Simulation summary

crystal; symmetry; theory; result
H3O4N; No. 33; r²SCAN+rVV10; "electrons per atom (filled shells, N 2p) 1.8; band centre from the valence band top (filled shells, N 2p) -7.25 eV; electrons per atom (filled shells, H 1s) 0.4; band centre from the valence band top (filled shells, H 1s) -7.96 eV; electrons per atom (filled shells, O 2p) 4.6; band centre from the valence band top (filled shells, O 2p) -3.45 eV"
Mg-Ni-Au compound Mg5NiAu4; No. 123; DFT-r2SCAN; "shear modulus 32.9 GPa; Young's modulus 88.3 GPa; Poisson ratio 0.34; density 9.60 g/cm³; hydrostatic bulk modulus 93.4 GPa; universal anisotropy index 3.5"
CuRh3O6; Cmmm; r²SCAN+U; "field gradient Vzz (Cu) -12.1 ×10²¹ V/m²; field gradient's asymmetry (Cu) 0.01; quadrupole coupling size (Cu) 64.5 MHz; highest NQR line (Cu) 32.3 MHz"
lithium zirconium fluoride Li4ZrF8; No. 62; r²SCAN shifted to the HSE06 gap; "refractive index at 589 nm (along a) 1.49; refractive index at 589 nm (along b) 1.48; refractive index at 589 nm (along c) 1.49"